With r2SCAN meta-GGA, we obtain for zinc indium telluride in P-42m (remark: doubtful) an εs of 11.9.

Calculations on MgZnTe2 in I-42d with r2SCAN meta-GGA yield an εs of 8.8.

With r2SCAN meta-GGA, we obtain for SiGeO4 in I-4 an εs of 4.3.

Calculations on silica in Pnma with DFT (PBEsol) yield an εs of 8.7. In the lab, SiO2 (MFI zeolite, Pnma) shows a static permittivity of 2.7 (pure-silica zeolite, polycrystalline in situ film).

Calculations on RaO2 in C2/m with r2SCAN meta-GGA yield an εs of 13.3.

With r2SCAN meta-GGA, we obtain for CdAs2PbO6 in R3 an εs of 8.5.

Calculations on NaGeCl3 in R3c (+2.25% (0001) biaxial strain, out-of-plane dimension fixed) with r2SCAN+D3(BJ)-ATM yield an εs of 4.8.

With DFT (PBEsol), we obtain for Be3CdS3Se in R3m (remark: doubtful) an εs of 9.2.

With DFT (PBEsol), we obtain for Ca2Al2O5 in Ima2 an εs of 12.3.

With DFT-LDA, we obtain for Be2C3 in Pnnm (+3.6% uniaxial deformation along [010]) an εs of 13.5.

With r2SCAN meta-GGA, we obtain for InGaAl3As5 in Imm2 an εs of 11.7.

With r2SCAN+D3(BJ), we obtain for Na2AgAsO4 in I-4 an εs of 26.1.

Calculations on wurtzite boron phosphide (-2.4% uniaxial deformation along [0001]) with SOGGA11 yield an εs of 9.6. As measured, unstrained BP (cubic, F-43m) has a static permittivity of 11 (298 K).

With DFT (PBEsol), we obtain for Zr3Pt4Sb4 in I-42m an εs of 19.9.

Calculations on rhombohedral ScCuO2 (-1.6% uniaxial deformation along [1-100]) with DFT (PBEsol) yield an εs of 13.4.

With r2SCAN meta-GGA, we obtain for SnGe3C4 in Amm2 an εs of 11.0.

Calculations on SrZnF4 in I41/a with DFT (PBEsol) yield an εs of 10.6.

Calculations on Cd4Bi6O13 in Amm2 with DFT (PBEsol) yield an εs of 29.6.

Calculations on cadmium diphosphide in Pna21 with DFT (PBEsol) yield an εs of 11.6.

Calculations on SrSbBiO6 in P312 (-3% uniaxial deformation along [11-20]) with DFT (PBEsol) yield an εs of 10.6.

With DFT (PBEsol), we obtain for aluminum arsenate in Cmcm an εs of 9.3.

With r2SCAN meta-GGA, we obtain for In2TiF6 in C2/m ([001]–[010] shear strain: +3%) (remark: doubtful: it relaxed to a cell whose proportions differ from the given one's by over 8%) an εs of 25.9.

With DFT (PBEsol), we obtain for CdMg3S2Te2 in Pm (-1.5% biaxial strain in the (001) plane) (remark: doubtful) an εs of 8.4.

Calculations on calcium fluoride in Fm-3m (+1% uniaxial deformation along [110]) with DFT (PBEsol) yield an εs of 8.2. Measurements on unstrained CaF2 (fluorite, Fm-3m) find a static permittivity of 6.81 (at 1 MHz).